revPBE+D3(BJ) predicts that Cu2GaBS4 (I-4, tetragonal) has a theoretical E_g (direct) of 1.847 eV.

PBE0 predicts that GaAl5P6 (Pmm2) (on the lattice of GaAl5As6) has a theoretical E_g (direct) of 3.130 eV.

GW (G0W0 from PBE) predicts that Cu2InAlO4 (P-3m1) has a theoretical E_g (direct) of 2.401 eV.

HSE06@PBE predicts that In2TeSe (P63mc, hexagonal) has a theoretical E_g (direct) of 0.675 eV.

DFT-PBE predicts that a sheet of Be2SnSe6O has a theoretical E_g (direct) of 1.427 eV.

DFT-PBE predicts that Sr2PbTi3O9 (P4/mmm, tetragonal) (+1% biaxial (001) strain at constant perpendicular cell length) has a theoretical E_g (direct) of 2.107 eV.

GW (G0W0 from PBE) predicts that Sn2SSe3 (P3m1) has a theoretical E_g (direct) of 1.394 eV.

DFT-PBE predicts that Ti3SiO8 (C2/m) (-1% biaxial strain in the (001) plane) has a theoretical E_g (direct) of 1.630 eV.

DFT-PBE gives MgCdAl4O8 (F-43m, cubic) (in the MgZnAl4O8 lattice) a theoretical E_g (direct) of 3.865 eV.

PBE+D3(BJ) gives HfPtS4 (P2/m, monoclinic) (+3% [100] uniaxial strain, lateral dimensions fixed) a theoretical E_g (direct) of 0.951 eV.

GW (G0W0 from PBE) gives InAlN2 (P3m1) (at 5 GPa) a theoretical E_g (direct) of 2.027 eV. When Al0.5In0.5N (alloy, wurtzite, P63mc) is measured, the optical gap is 2.56 eV (film, sputtered on sapphire, degenerate n-type 10^20-10^21 cm-3, Burstein-Moss shifted).

GW (G0W0 from PBE) gives ZrTiCo2As2 (P-4m2, tetragonal) a theoretical E_g (direct) of 1.881 eV.